First-principles data

compound & space group & case & method & theoretical lowest direct bandgap [eV] \\
\hline
SrGa2ZrO6 & R32 & - & PBE0@PBE & 5.849 \\
YScGaN3 & P3m1 & on the lattice of YScInN3 & GW (G0W0@LDA) & 2.494 \\